Computed values

When Al2Ti2GeO9 (space group C2/c) is calculated with GLLB-SC, the calculated offset of the lowest direct bandgap above the fundamental bandgap with the GLLB-SC functional is 0.15 eV.
We ran GLLB-SC on the thallium vanadium oxide Tl₅VO₅ (space group P1) and found that its calculated offset of the lowest direct bandgap above the fundamental bandgap with the GLLB-SC functional is 0.02 eV.
When Li2In4AlAs3Se4 (space group I-4m2) is calculated with GLLB-SC, the calculated offset of the lowest direct bandgap above the fundamental bandgap with the GLLB-SC functional is 0.00 eV.
We ran GLLB-SC on the magnesium oxide MgO and found that its calculated offset of the lowest direct bandgap above the fundamental bandgap with the GLLB-SC functional is 0.00 eV.